DFT results

- (-111) facet of monoclinic HfO2 bearing 2.3 terminal and 2.3 bridging hydroxyl (OH) groups per square nanometer, reaction Hf(NEtMe)4 → Hf(NEtMe)3* + NEtMe* (with further changes of bonds; Hf(NEtMe)4 = tetrakis(ethylmethylamido)hafnium), at a gas pressure of 10 Pa, in a 1.31 nm² simulation cell: transition-state theory on optB88-vdW//r2SCAN+rVV10 (remark: r2SCAN+rVV10 missed its lab check on sticking probabilities; crowded by its periodic images; other bonds change too; the product can fall back, so it assumes a further step that takes 1 s; with estimated vibrations) log10 of the net rate per site in s⁻¹ at 150 °C, ignoring competing reactions 4.0, log10 of the net rate per site in s⁻¹ at 250 °C, ignoring competing reactions 4.0, log10 of the net rate per site in s⁻¹ at 350 °C, ignoring competing reactions 2.5, log10 of the net rate per site in s⁻¹ at 450 °C, ignoring competing reactions 0.1